Calculated properties

Within PBEsol on r2SCAN+rVV10 geometries, a short-circuited capacitor of tetragonal P4mm BaTiO$_{3}$(001) with VN(001) electrodes (17 cation planes thick, ending in BaO, rock-salt VN strained to fit the film, abrupt single-domain model) (remark: the same calculation in r2SCAN+rVV10 missed its lab check; carriers spilled into the film in r2SCAN+rVV10, so barriers and fields reflect a pinned band edge, not the interface; includes any change in the interface's bonding) is found to have a Φ$_{n}$(P away from electrode) − Φ$_{n}$(P toward electrode) of -0.48 eV. Within spin-polarized r2SCAN+rVV10 on geometries relaxed without spin, a shorted capacitor of tetragonal (P4mm) PbTiO3 (001) between RuO2-ended SrRuO3(001) electrodes (17 cation planes thick, ending in PbO, cubic perovskite SrRuO3 strained to fit the film, abrupt single-domain model, with Ba in place of all the outermost cations at its top interface, at the top electrode) (remark: the same calculation in r2SCAN+rVV10 missed its lab check; carriers spilled into the film in r2SCAN+rVV10, so barriers and fields reflect a pinned band edge, not the interface; sensitive to spin; a band edge is near the Fermi level in r2SCAN+rVV10, so carriers may spill into the film; includes any change in the interface's bonding) is found to have a Φ$_{n}$(P away from electrode) − Φ$_{n}$(P toward electrode) of 1.69 eV.